Compound & Symmetry & Case & Method & Remark & ΔH_f [eV per atom] \\
\hline
Au3 Mg1 Zn4 & C2/m & - & r2SCAN & - & -0.27 \\
F8 Lu2 Sr1 & C2/m & - & PBEsol & - & -4.03 \\
Cd3 Se2 Te1 & Fdd2 & - & LAK & doubtful: it includes the strain energy of another functional's geometry & -0.74 \\
Ag4TeO4S & P213 & - & HSE06 & doubtful: it includes the strain energy of another functional's geometry & -0.78 \\
Al1 Ni5 & P6̄2m & - & PBEsol & - & -0.27 \\
Ba2HgP2 & Cmc21 & - & r2SCAN & - & -0.99 \\
NaBC & P63/mmc & - & optB88-vdW & doubtful: it includes the strain energy of another functional's geometry & -0.18 \\
As2 Rh1 & P2₁/c & - & vdW-DF-cx & doubtful: it includes the strain energy of another functional's geometry & -0.50 \\
Cr1 Mo8 & I4/mmm & - & MS1 & doubtful: it includes the strain energy of another functional's geometry & 0.05 \\
Janus SnSSe & P3m1 & 2D form, thickness 1 layer & LDA & doubtful: it includes the strain energy of another functional's geometry & -0.37 \\
Ag1 Au3 Sb1 & C2/c & - & HSE06 & - & 0.02 \\
B3 C1 Ni8 & P422 & - & RPA@r2SCAN & - & -0.04 \\
ZrP2O7 & Pnnm & - & HSE06 & - & -2.79 \\
B1 Rh6 Ti2 & Fm3̄m & - & PBEsol & - & -0.71 \\
Be3 Hg1 S4 & P4̄3m & - & HSE06 & - & -0.85 \\
Pd1 Sr1 Zn1 & Pnma & - & optB88-vdW & doubtful: it includes the strain energy of another functional's geometry & -0.65 \\
F1 Se2 Sr1 Y1 & P4/nmm & - & PBEsol & - & -2.50 \\
Co1 Nb1 Rh1 V5 & Pmm2 & - & LDA & doubtful: it includes the strain energy of another functional's geometry & -0.21 \\
Al3 Cu4 In1 La3 & R3m & - & PBEsol & - & -0.31 \\
As1 Ge1 Mg1 Sb1 & I2₁2₁2₁ & - & LAK & doubtful: it includes the strain energy of another functional's geometry & -0.20 \\
Al3 As2 Ga1 P2 & Pm & - & MS2 & - & -0.60 \\
Co4 Ir8 Mo3 Ta1 & Cm & - & r2SCAN+rVV10 & doubtful: it includes the strain energy of another functional's geometry & -0.26 \\
Sr2ZnO2I2 & I4/mmm & - & MACE-MPA-0+D3(BJ) (machine-learned potential) & - & -2.19 \\
Ca3Pt4Si2 & C2/m & - & HSE06 & doubtful: it includes the strain energy of another functional's geometry & -1.00 \\